First-principles data

Within PET-MAD-S 1.6+D3(BJ) (machine-learned potential), Ca2In2S5 (space group P-3m1) (-1.6% (0001) biaxial strain) (remark: without LO-TO splitting) is found to have a top zone-centre optical mode of 412 1/cm.

CoPtGe (space group F-43m) was studied in LDA (remark: without LO-TO splitting), where its top zone-centre optical mode equals 272 1/cm.

W8NbMo (space group P-1) (-1.5% biaxial strain in the (001) plane) was studied in r2SCAN (remark: without LO-TO splitting), where its top zone-centre optical mode equals 276 1/cm.

W2TiSiC4 (space group P3m1) (-1% (0001) biaxial strain) was studied in PBEsol (remark: without LO-TO splitting), where its top zone-centre optical mode equals 768 1/cm.

MgZnSSe (space group P-4m2) was studied in PBEsol (remark: without LO-TO splitting), where its top zone-centre optical mode equals 378 1/cm.

Within SevenNet-l3i5 (machine-learned potential), L12 ZrAl3 (space group Pm-3m) (remark: without LO-TO splitting) is found to have a top zone-centre optical mode of 265 1/cm.

MgZn3S2Te2 (space group C2) (under uniaxial strain of +0.8% in the [100] direction) was studied in PBEsol (remark: without LO-TO splitting), where its top zone-centre optical mode equals 349 1/cm.

Ga2BiSbSe8 (space group Cmmm) was studied in MACE-MPA-0 (machine-learned potential) (remark: without LO-TO splitting), where its top zone-centre optical mode equals 200 1/cm.